Q³ α-cristobalite SiO2(101) surface (4.9 SiOH nm⁻²), band of the Si-O stretch of OH bonded to Si (mixed with the bend of OH bonded to Si; motion of the slab's own bonds; 10 modes per cell) at the reacting site before the step O-H* + HfCp2Cl2 → O-Hf(C5H5)2Cl* + HCl, 1.6 nm² supercell; r²SCAN+rVV10 (remark: such values missed their lab check in r2SCAN+rVV10); lowest harmonic frequency in the band: 888 cm⁻¹; ν̃_harm of the band's highest-wavenumber component: 957 cm⁻¹; vibrational wavenumber (harmonic, probing field normal to the surface): 935 cm⁻¹; harmonic vibrational wavenumber for polarisation in the surface plane: 912 cm⁻¹